Task: estimate the harmonic transition-state theory on optB88-vdW//rev-vdW-DF2 result for the fragmentation of adsorbed CH3NC(CH3)NCH2 into CH3CNCH3 and CH2N adspecies on Al-terminated Ni2Al3(10-11) (remark: the same calculation in rev-vdW-DF2 missed its lab check on barriers; a much lower path may exist).
Answer: log10 of the forward rate constant in s⁻¹ (200 °C) -0.1, log10 of the forward rate constant in s⁻¹ (300 °C) 2.1, log10 of the forward rate constant in s⁻¹ (400 °C) 3.7, log10 of the backward rate constant in s⁻¹ (300 °C, per site at unit coverages) -1.5 and log10 of the reaction probability per collision from the gas (300 °C) 0.0

Q: What does ωB97M-V//r2SCAN+rVV10 give for the reaction YCl3(THF)2* + 3 H* (on O) → Y vacancy holding 3 H + YCl3(THF)2(g) at a top Y atom (originally bonded to 5 O) on bare (111) facet of bixbyite-structured Y2O3 (1.94 nm² supercell) (remark: not checked against measurements; a state may be metastable)?
A: The desorption energy of the etch product is 6.45 eV.

Task: estimate the HSE06 result for the (Cu_i–Y_Hf) defect complex in baddeleyite-type hafnium dioxide (charge +1, spin 1/2, about C1 symmetry, nucleus: O with 1 Cu at 1.91 Å and 3 Hf at 2.13 to 2.19 Å, 1.91 Å from the atom with the most spin).
Answer: net p spin on the atom (in its PAW sphere) 0.078 electrons

Q: What does PBEsol give for the band of the bend of OH bonded to Si (4 modes per cell) at the reacting site after the step O-H* + MoO2Cl2 → O-MoO2Cl* + HCl on Si(111), with one OH on each top Si atom (1.2 nm² cell) (remark: an idealized termination; the product may have lower forms)?
A: The harmonic wavenumber (intensity-weighted mean) is 936 cm-1.

Task: estimate the r2SCAN+rVV10 result for the reaction Se-Se + H2O → Se-OH + H-Se of one molecule with one Se-Se bond in amorphous As2Se3 (at one 2.46 Å bond picked for a low transition state, with the attacked Se bonded to 1 As and 1 Se, and the leaving Se to 1 As and 1 Se at an angle of 80° to the bond, at the transition state) (remark: a learned potential made the glass).
Answer: Bader charge of the attacked Se 0.12 e, Bader charge of the leaving Se -0.25 e, Bader charge of the molecule's O -1.10 e and Bader charge of the transferred H 0.17 e

Q: What does PBEsol give for Ti substituting for Ni at the coincidence interface of NiAl(110) with Si-terminated 3C-SiC(111) (one solute atom per 1.16 nm², matched at 10:14 surface cells, rotated by 10.9°, SiC strained by 1.4% and -0.6%) (remark: not checked against measurements; an idealized interface, with no sites tried inside the SiC)?
A: The segregation energy from a substitutional site in bulk NiAl (negative if bound) (most stable site) is -2.34 eV.

Task: estimate the TASK on r2SCAN geometries result for Si3Ge (P-4m2) with B on 1.04% of the Si sites (3.8×10²⁰ cm⁻³) (ordered alloy, periodic array of neutral dopants, site beside 4 Si, at the undoped r2SCAN lattice, site symmetry -42m, no spin-orbit coupling) (remark: not checked against measurements; another form is close in energy, and other methods may prefer it).
Answer: band velocity relative to the undoped band's (corrected for the array's band folding, at the Fermi surface) 1, spectral weight kept by the unfolded band (at the Fermi surface) 99 %, share of the band on B (at the Fermi surface) 1.1 % and share of the band on the replaced atom before doping (at the Fermi surface) 0.7 %

Q: What does r2SCAN+rVV10 give for the reaction CH3* + H* → CH4(g) (recombinative desorption) at two neighbouring rebonded atoms at a step's foot (Si-CH3 and Ge-H) on otherwise H-saturated Si(001)(2×1) containing rebonded SB steps (4.73 nm² supercell)?
A: The zero-point correction to the activation barrier is -0.11 eV.

Q: What does HSE06 on r2SCAN geometries give for a Ga atom (bonded to 4 O; 2.90 Å from the defect) at an O vacancy (charge +2; the missing O was bonded to 1 In and 2 Ga; nearest metals Ga at 2.2 Å, In at 2.3 Å, Ga at 2.7 Å, Ga at 2.9 Å and Ga at 3.3 Å) in amorphous In-Ga oxide (In:Ga = 1:5) (remark: such values missed their lab check; a learned potential made the glass)?
A: The quadrupole coupling C_Q of ⁷¹Ga is 28.9 MHz.

Task: estimate the RPBE//r2SCAN+rVV10 result for the reaction Si-N-H* + WF6 → Si-N-WF5* + HF (next cycle's ligand exchange; following N-H* + SiCl4 → N-SiCl3* + HCl and then N-SiCl3* + NH3 → N-SiCl2(NH2)* + HCl and then N-SiCl2(NH2)* + NH3 → N-SiCl(NH2)2* + HCl and then N-SiCl(NH2)2* + NH3 → N-Si(NH2)3* + HCl; the grafted Si is bonded to one NH of the surface) on β-Si3N4(0001) with 6.0 NH2 and 6.0 NH per nm² (1.50 nm² cell) (remark: not checked against measurements).
Answer: adsorption energy before reaction (negative if bound) 0.70 eV, reaction energy (from the separated reactants to the separated products) 0.82 eV, reaction energy (from the separated reactants to the adsorbed products, before desorption) 0.59 eV and desorption energy of the gaseous product 0.22 eV

Q: What does r2SCAN+rVV10 give for the etch step (*Ge)2(*GeH)Ge(SH) + HF(g) → (*Ge)(*GeH)GeF(SH) + *GeH (HF breaking the Ge-Ge back bond) on Ge(100)-(2×1), with one SH and one H on each dimer, and every SH on the same side of the row (at a site where one Ge atom starts bonded to S at 2.26, Ge at 2.45, Ge at 2.46, Ge at 2.50 Å, 1.28 nm² cell)?
A: The zero-point correction to the activation barrier (from the adsorbed state) is -0.11 eV, the zero-point correction to the transition-state energy (relative to the separated reactants) is -0.05 eV, the zero-point correction to the adsorption energy before reaction is 0.06 eV and the zero-point correction to the reaction energy (from the separated reactants to the product) is 0.00 eV.

Q: What does rev-vdW-DF2 give for the band of the scissor of CH2 bonded to C and three Mo (one mode per cell) at the reacting site before the step Et* → CH2=CH2* + H* (earlier: Et is adsorbed alone) on bare (110)-oriented Mo (1.1 nm² surface cell) (remark: not checked against measurements)?
A: The infrared intensity (per cell, field normal to the surface) is 1.3 km/mol.

Task: estimate the result of a collision-limit estimate on ωB97M-V//PBE0-D3(BJ) for the gas-phase reaction W(SiMe3)F5 → WF5 + SiMe3 (remark: not checked against measurements).
Answer: log10 of an upper bound on the high-pressure rate constant in s⁻¹ (200 °C) -1.2

Q: What does r2SCAN+rVV10//rev-vdW-DF2 give for the reaction CHOH* → COH* + H* on Al/Cu-terminated θ-CuAl2(101) (remark: not checked against measurements)?
A: The reaction energy (each species adsorbed separately) is 0.47 eV.

Task: estimate the HSE06 result for interstitial H near the interface of nitrided SiO2 on 4H-SiC(11-20) (4.9 Å into the amorphous SiO2 from interface 2, bonded to 1 O at charge +1, bonded to 1 Si at charge -1) (remark: one site in one model; this method missed its lab check).
Answer: isotropic H-1 hyperfine coupling of the atom with the most spin (charge state 0) 1464.5 MHz

Task: estimate the RPBE//rev-vdW-DF2 result for the reaction AlH3(N(CH3)3)* → AlH2(N(CH3)3)* + H* on Ru(0001) precovered with 1.3 hfac per nm² (1.59 nm² cell, hfac: hexafluoroacetylacetonate).
Answer: energy of the transition state relative to the gas-phase reactant -3.30 eV

Task: estimate the rev-vdW-DF2 result for Rh_Si in δ-Ni2Si(100) (Ni termination, depth 3.1 Å) (indices refer to a cell with b < a < c) (remark: this method missed its lab check on pure metals; the clean slab may be magnetic; a whole plane shifted sideways, so it may depend on the slab's size).
Answer: substitution energy (Rh taken from solid Rh, Si returned to solid Si) 2.49 eV

Q: What does HSE06 give for F on S's site in galena (PbS) in Fm-3m (remark: a further charge may be stable; this method missed its lab check)?
A: The highest stable charge is 1 e and the lowest stable charge is 0.00 e.

Q: What does r2SCAN+rVV10 give for layered hexagonal (held flat) AlN with Mg on 12.5% of the cation sites and Hf on 12.5% of the cation sites, with the dopants confined to every second basal plane (Al36Mg6Hf6N48 supercell, zero stress)?
A: The volume per cation site is 21.09 Å³ and the c/a ratio is 1.256.

Q: What does RPBE//rev-vdW-DF2 give for the reaction Si2H6* → SiH3SiH2* + H* on Co/Si-terminated CoSi(100) precovered with 1.9 (EtCp) per nm² (supercell area of 1.56 nm²) (remark: the clean surface's value is doubtful; the clean surface's cell may differ in width)?
A: The energy of the transition state less that on the clean surface, both relative to the gas is 0.32 eV.

Q: What does LAK on r2SCAN geometries give for an O atom (bonded to 2 In and 2 Ga; to 1 In and 2 Ga without the defect; 3.42 Å from the defect) at an O vacancy (charge 0; the missing O was bonded to 2 Ga and 1 Zn; nearest metals Ga at 0.9 Å, Ga at 2.0 Å, Zn at 2.2 Å, Zn at 2.9 Å and Ga at 3.2 Å) in amorphous mixed oxide of indium, gallium and zinc in the atomic proportions 2:3:1 (remark: such values missed their lab check; a learned potential made the glass; includes a lasting rearrangement of the glass; the sign means little, as η is near 1)?
A: The quadrupole coupling C_Q of ¹⁷O is -2.28 MHz.

Q: What does RPBE//rev-vdW-DF2 give for the reaction of 1,5-COD* with O* forming cyclo[CCH2CH2CHCHCH2CH2CH]* and OH* at Rh(100) (cod: 1,5-cyclooctadiene) (remark: not checked against measurements)?
A: The reaction energy (each species adsorbed separately) is -0.35 eV.

Task: estimate the r²SCAN result for the (P_Si–Cl_C) defect complex in 4H-carborundum in P6_3mc, No. 186 (4H polytype, charge +2, Cs symmetry, local vibrational mode: the 2nd highest of 3, mostly of atoms other than the defect's P, in a phonon gap) (remark: its lab check passed, but had no case like this).
Answer: harmonic wavenumber 674 cm-1

Task: estimate the r²SCAN result for a Ga atom (bonded to 4 O; 3.89 Å from the defect) at an O vacancy holding two H (charge 0; as two H on metals; the missing O was bonded to 2 Ga and 1 Zn; nearest metals Ga at 1.7 Å, Zn at 1.8 Å, Ga at 2.1 Å, Ga at 3.0 Å and Ga at 3.3 Å) in non-crystalline Ga-Zn oxide of metal composition Ga:Zn = 2:1 (remark: such values missed their lab check; a learned potential made the glass).
Answer: quadrupole coupling C_Q of ⁷¹Ga 9.3 MHz and field-gradient asymmetry η 0.52